Compound & Space group & Functional & Surface energy γ [J m⁻²] \\
\hline
triclinic Hf1 O8 Ti1 Zr2 (2 1 1) surface & P$\bar{1}$ & r2SCAN & 1.10 \\